a-InGaZnO (In:Ga:Zn = 10:1:1), In atom (bonded to 6 O; 3.38 Å from the defect) at an O vacancy (charge +2; the missing O was bonded to 2 In and 1 Zn; nearest metals In at 2.1 Å, Zn at 2.2 Å, In at 2.6 Å, In at 3.3 Å and In at 3.4 Å) by HSE06 on r2SCAN geometries (remark: such values missed their lab check, which had only other elements; a learned potential made the glass) -> quadrupole coupling C_Q of ¹¹⁵In -284 MHz
initially bare anatase TiO2(101), after adsorbing 2.6 HF per nm², 1.16 nm² cell by r2SCAN+rVV10 (remark: from a provisional projection) -> mean ICOHP of the intact back bonds to Ti before the modification (surface O bonded to 1 H of the added atoms) -5.92 eV, mean ICOHP of the intact back bonds to Ti after the modification (surface O bonded to 1 H of the added atoms) -3.72 eV
bare β-Si3N4(0001), band of the antisymmetric C-H stretch of CH3 bonded to C (6 modes per cell) at the reacting site after the step Hf(NEtMe)4 → Hf(NEtMe)3* + NEtMe*, 1.5 nm² cell by r2SCAN+rVV10 (remark: not checked against measurements; the product may have lower forms) -> infrared intensity (per cell, field normal to the surface) 13 km/mol
gaseous HfClBr2, name: dibromochlorohafnium by ωB97M-V//ωB97X-D3(BJ) (remark: not checked against measurements) -> vertical ionization energy 7.90 eV, adiabatic ionization energy 7.67 eV, vertical electron affinity 1.33 eV, adiabatic electron affinity 1.37 eV, anion vertical detachment energy 1.47 eV
gaseous InMeCl2⁻, doublet, anion of: dichloro(methyl)indium by ωB97X-D3(BJ) -> zero-point energy 0.997 eV, lowest harmonic wavenumber 68 cm-1, highest harmonic wavenumber 3149 cm-1
a-SiO2 with 1.4 free OH/nm², recoil ejection of OH from the surface, kick along the outward normal to the group OH as a whole, which has 1 O-Si bond to the surface and whose O lies 0.11 Å below the highest atom, 1.45 nm² cell at 0 K by DFT-r2SCAN (remark: a learned potential made the glass; on a coarse k-mesh that may miss the band edges) -> calculated band gap of the slab (before the kick) 5.82 eV
the reaction Ta(N(CH3)2)5* → Ta(CH3NCH2)(N(CH3)2)4* + H* on Si-terminated TaSi2(10-12) by rev-vdW-DF2 (remark: the barrier may be too low, as DFT didn't follow the whole path) -> C-H distance in the transition state (breaking bond) 1.61 Å, magnitude of the transition state's imaginary frequency (rigid slab) 242 cm-1, net Bader charge on the adsorbate in the transition state 0.09 e, zero-point correction to the forward barrier -0.13 eV
niobium pentachloride (C2/m) by optB88-vdW//rev-vdW-DF2 (remark: not checked against measurements; has imaginary modes) -> harmonic free energy of formation at 200 °C (from solid Nb and Cl2 gas at 1 bar) -1.202 eV/atom, harmonic free energy of formation at 300 °C (from solid Nb and Cl2 gas at 1 bar) -1.140 eV/atom, harmonic free energy of formation at 400 °C (from solid Nb and Cl2 gas at 1 bar) -1.078 eV/atom
monoclinic hafnium oxide, Ti replacing Hf, net spin 1 μB at charge -1 and 2 μB at charge -2 by DD-r2SCAN -> transition level above valence band (-1/-2) 5.67 eV, transition level below conduction band (-1/-2) 0.91 eV
amorphous InGaZnO4 (a-InGaZnO4), In atom (bonded to 5 O; 3.95 Å from the defect) at an O vacancy holding one H (charge -1; as H on metal; the missing O was bonded to 1 In, 1 Ga and 1 Zn; nearest metals Zn at 2.0 Å, In at 2.1 Å, Ga at 2.2 Å, Ga at 2.6 Å and Ga at 2.9 Å) by HSE06 on r2SCAN geometries (remark: such values missed their lab check, which had only other elements; a learned potential made the glass; it may ionize in a larger cell; metals trap two of the electrons, and in HSE06 such forms are almost never as stable as charge +1) -> quadrupole coupling C_Q of ¹¹⁵In -185 MHz
copper, vacancy-mediated Pd diffusion on the Cu sublattice, path: the lowest for long-range travel by DFT-PBEsol (remark: a rival form or path lies close; this method missed its lab check) -> migration barrier at a hydrostatic volume change of -1.5% 0.993 eV, migration barrier at a hydrostatic volume change of +1.5% 0.964 eV, migration barrier at -2% biaxial strain in the (111) plane in the most favourable orientation 0.959 eV, migration barrier at +2% biaxial strain in the (111) plane in the most favourable orientation 0.887 eV, migration barrier at -1% strain under uniaxial stress along [100] in the most favourable orientation 0.949 eV, migration barrier at +1% strain under uniaxial stress along [100] in the most favourable orientation 0.919 eV
an isolated pair of neutral Be and Fe atoms, lowest electronic state found, the interaction energy over the bare nuclei's repulsion by scalar-relativistic r2SCAN (remark: not checked against measurements) -> screening function (0.8 Å apart) 0.0236, screening function (0.9 Å apart) 0.0155, screening function (1 Å apart) 0.0104, screening function (1.1 Å apart) 0.00720, screening function (1.2 Å apart) 0.00498, screening function (1.3 Å apart) 0.00314